{"formula": "ZrPdAl", "sg": "P63/mmc", "case": "on the lattice of ZrNiAl", "xc": "rev-vdW-DF2", "DOS near EF (about ±0.2 eV) [states/eV per atom]": 0.428}
{"formula": "Au7Cu", "sg": "Fm-3m, no. 225", "xc": "DFT-PBEsol", "DOS near EF (about ±0.2 eV) [states/eV per atom]": 0.314, "arithmetic mean of the Voigt and Reuss shear moduli [GPa]": 27.26, "Hill-averaged Young's modulus [GPa]": 77.68, "elastic stiffness constant C11 [GPa]": 192.6, "elastic stiffness constant C12 [GPa]": 161.8, "elastic stiffness constant C44 [GPa]": 39.98}
{"formula": "WGe", "sg": "P2_13, no. 198", "case": "uniaxial strain ∥ [111]: -4.5%, transverse dimensions constant", "xc": "MS-B86bl", "DOS near EF (about ±0.2 eV) [states/eV per atom]": 0.578}
{"formula": "Mo6IrCu", "sg": "P4/mmm, no. 123", "xc": "DFT (LDA)", "DOS near EF (about ±0.2 eV) [states/eV per atom]": 0.754}
{"formula": "GaAlAsBi", "sg": "P3m1, no. 156", "case": "keeping the GaAlAsSb lattice", "xc": "TASK", "DOS near EF (about ±0.2 eV) [states/eV per atom]": 0.027}
{"formula": "V6AlSb", "sg": "Pm-3, no. 200", "xc": "AM05", "DOS near EF (about ±0.2 eV) [states/eV per atom]": 1.618}
{"formula": "LaAu2Si2", "sg": "I4/mmm, no. 139", "xc": "DFT-PBEsol", "DOS near EF (about ±0.2 eV) [states/eV per atom]": 0.273}
{"formula": "ZrGa", "sg": "P4/mmm", "xc": "DFT-PBEsol", "DOS near EF (about ±0.2 eV) [states/eV per atom]": 0.654, "Fermi velocity averaged over the Fermi surface [10⁵ m/s]": 5.568, "free-carrier plasma energy averaged over all directions [eV]": 5.938, "unscreened plasma energy in the basal plane [eV]": 6.421, "c-axis Drude plasma frequency [eV]": 4.828, "product of resistivity and electron mean free path, averaged over directions [10⁻¹⁶ Ω m²]": 9.133}